Simulation summary

Formula & Space group & System & Functional & Remark & E$_a$ of the formula-unit net-transport diffusivity (not tracer) at 300 °C, ⊥ c [eV] & log10 D of whole formula units (D in cm²/s, net transport, not tracer) at 100 °C, perpendicular to the c axis & log10 D of whole formula units (D in cm²/s, net transport, not tracer) at 300 °C, perpendicular to the c axis & log10 D of whole formula units (D in cm²/s, net transport, not tracer) at 400 °C, perpendicular to the c axis \\
\hline
hexagonal Al-W compound Al$_5$W & P6$_3$22 & 0.2 at.% excess Al & RPBE + transition-state theory with r²SCAN vibrations & the same calculation in r2SCAN missed its lab check on diffusion in compounds; a lower path may exist & 4.66 & -64.3 & -42.4 & -36.3 \\